| Compound | Symmetry | Functional | Result | observed |
|---|---|---|---|---|
| TaB₂ | R3̄m | GGA-PBEsol | crystallographic density D_x 11.88 g cm⁻³; density of states at the Fermi energy 0.20 per eV per atom | TaB2 (AlB2 type, P6/mmm): density 12.6 g/cm³ (X-ray) |
| Ba₄SrFeOs₂O₁₂ | P4 | r²SCAN+U | cell volume per atom 14.4 A^3/atom | - |
| HfPd₂Ag₃ | P4/mmm | GGA-PBEsol | E_f -0.37 eV per atom | - |
| ScIn₄S₇ | C2/m | r²SCAN+rVV10 | theoretical electronic band gap 0.00 eV | - |
| K₃Na₃Ni₄O₈ | P1 | r²SCAN | cell volume per atom 14.9 A^3/atom | - |
| K5MnZrTaO5F6 | P4/nmm | r²SCAN+U+rVV10 | cell volume per atom 15.1 A^3/atom | - |
| Mo₂Os₂N | P6̄m2 | vdW-DF-cx | E_f -0.32 eV per atom | - |
| Tl2CdSiTe4 | I-42m | r²SCAN+rVV10 | net magnetization 0.00 μB per atom | - |